First-principles data

Compound & Case & Functional & Remark & Result \\
\hline
a-InGaZnO$_4$ obtained at a quenching rate of 270 K ps⁻¹ & Ga atom (bonded to 4 O at 1.84 to 1.89 Å) (the higher in coupling of 2 such), defect-free quenched configuration #1 & HSE06 on r2SCAN geometries & such values missed their lab check; a learned potential made the glass & quadrupole interaction constant C_Q of the ⁷¹Ga nucleus 14.3 MHz \\
amorphous In-Ga-Zn oxide (In:Ga:Zn = 2:1:2) & Ga atom (bonded to 5 O; 3.94 Å from the defect) at interstitial H (charge +1; as a hydroxyl; nearest metals In at 2.5 Å, Zn at 2.7 Å, In at 2.8 Å, Ga at 2.9 Å and In at 3.1 Å) & HSE06 on r2SCAN geometries & such values missed their lab check; a learned potential made the glass & quadrupole interaction constant C_Q of the ⁷¹Ga nucleus 12.5 MHz \\
amorphous In-Ga-O with In:Ga = 2:1 & Ga atom (bonded to 4 O; 2.87 Å from the defect) at an O vacancy holding one H (charge +1; as H on metal; the missing O was bonded to 3 In and 1 Ga; nearest metals In at 2.1 Å, Ga at 2.1 Å, In at 2.4 Å, In at 2.6 Å and In at 3.3 Å) & r²SCAN & such values missed their lab check; a learned potential made the glass & quadrupole interaction constant C_Q of the ⁷¹Ga nucleus 16.4 MHz; electric-field-gradient (EFG) asymmetry η 0.52 \\
amorphous mixed oxide of indium, gallium and zinc in the atomic proportions 3:1:2 & Ga atom (bonded to 4 O; 3.56 Å from the defect) at an O vacancy (charge 0; the missing O was bonded to 3 In; nearest metals In at 1.8 Å, In at 1.8 Å, In at 2.1 Å, Ga at 3.6 Å and Zn at 3.7 Å) & LAK on r2SCAN geometries & such values missed their lab check; a learned potential made the glass & quadrupole interaction constant C_Q of the ⁷¹Ga nucleus -10.6 MHz \\
amorphous mixed oxide of indium, gallium and zinc in the atomic proportions 1:4:1 & Ga atom (bonded to 4 O; 3.68 Å from the defect) at an O vacancy holding one H (charge +1; as H on metal; the missing O was bonded to 3 Ga; nearest metals Ga at 1.8 Å, Ga at 2.0 Å, Ga at 2.1 Å, Ga at 2.8 Å and Ga at 3.4 Å) & HSE06 on r2SCAN geometries & such values missed their lab check; a learned potential made the glass & quadrupole interaction constant C_Q of the ⁷¹Ga nucleus 17.1 MHz \\
amorphous mixed oxide of indium, gallium and zinc in the atomic proportions 4:2:3 & Ga atom (bonded to 5 O at 1.89 to 2.14 Å), defect-free quenched configuration #1 & HSE06 on r2SCAN geometries & such values missed their lab check; a learned potential made the glass & quadrupole interaction constant C_Q of the ⁷¹Ga nucleus 4.7 MHz \\
amorphous In-Ga-Zn oxide (In:Ga:Zn = 2:1:1) & Ga atom (bonded to 4 O; 3.38 Å from the defect) at an O vacancy (charge 0; the missing O was bonded to 1 In, 1 Ga and 1 Zn; nearest metals Ga at 1.5 Å, In at 1.9 Å, Zn at 2.5 Å, Ga at 3.4 Å and Zn at 3.5 Å) & LAK on r2SCAN geometries & such values missed their lab check; a learned potential made the glass & quadrupole interaction constant C_Q of the ⁷¹Ga nucleus 16.7 MHz \\
amorphous mixed oxide of indium, gallium and zinc in the atomic proportions 1:3:2 & Ga atom (bonded to 4 O; 3.62 Å from the defect) at interstitial H (charge -1; as a hydroxyl; nearest metals Zn at 2.4 Å, In at 2.7 Å, Ga at 2.7 Å, Zn at 2.7 Å and In at 2.8 Å) & LAK on r2SCAN geometries & such values missed their lab check; a learned potential made the glass; metals trap two of the electrons, and in HSE06 such forms are almost never as stable as charge +1; includes a lasting rearrangement of the glass & quadrupole interaction constant C_Q of the ⁷¹Ga nucleus 10.2 MHz \\